crystal & space group & system & theory & result \\
\hline
Pt$_4$Cu$_2$ZnAl & P4/mmm & (001) face & r²SCAN & work function 4.38 eV \\
Sc$_6$HfZr$_2$N$_6$ & P-31m & (10-13) face & r2SCAN+rVV10 & surface energy 2.43 J/m² \\
Mn$_2$AlO$_6$ & Cmmm & - & r²SCAN & net moment 0.22 μB per atom \\
Zr$_4$N$_5$ & I4 & - & r²SCAN & theoretical band gap 0.00 eV \\